According to HSE06-D3(BJ) on r2SCAN+rVV10 geometries, a parallel bilayer of H-WTe2 on ZrS2 midway between AbC AbA and AbC BcB stacking (stacking written from the bottom layer up, anion sites capitalized, lattice mismatch fully accommodated by strain) (remark: not checked against measurements; rough, as the gap is nearly or fully closed; sensitive to the layer spacing, which this method didn't relax) has an energy relative to AbC AbA stacking of 39.84 meV per unit cell.